First-principles data

the aqueous oxidation of the Si-H bond of SiH2(GeH3)-H (a cluster model of SiGe) by H2O2, 3 further explicit waters, etchant at 1 mol/L, multistep oxidation
functional: ωB97M-V/C-PCM//B3LYP-D4
remark: this method missed its lab check
ΔG‡ at 25 °C (maximum rise in G from the reactants or any prior minimum): 139.3 kJ/mol
log10 of the per-bond transition state theory rate in s⁻¹ at 25 °C in 1 M etchant: -11.6

aqueous cleavage of the B-N bond of B(NH2)(OH)-NHB(NH2)2 (a cluster model of boron nitride) by acid hydrolysis with H3O⁺, 3 further explicit waters, etchant at 1 mol/L, an alternative to the lowest path found, associative path
functional: PBE0-D3(BJ)/SMD//B3LYP-D4
remark: this method missed its lab check
ΔG‡ at 25 °C (maximum rise in G from the reactants or any prior minimum): 41.5 kJ/mol

the aqueous cleavage of the Si-O bond of Si(CH3)(OH)2-OSiH3 (a cluster model of a low-k organosilicate) by HF with H3PO4, 3 further explicit waters, etchant at 1 mol/L, its parts already together, associative path
functional: PBE0-D3(BJ)/SMD//B3LYP-D4
remark: this method missed its lab check
ΔG‡ at 25 °C (maximum rise in G from the reactants or any prior minimum): 65.6 kJ/mol
per-bond log10 TST rate (rate in s⁻¹) for 1 M preassociated etchant at T = 25 °C: 1.3

the aqueous cleavage of the Si-O bond of Si(OSiH3)(OH)2-OSiH3 (a cluster model of SiO2) by water (helped by HF), 3 further explicit waters, etchant at 1 mol/L, an alternative to the lowest path found, associative path
functional: PBE0-D3(BJ)/SMD//B3LYP-D4
remark: this method missed its lab check
ΔG‡ at 25 °C (maximum rise in G from the reactants or any prior minimum): 88.7 kJ/mol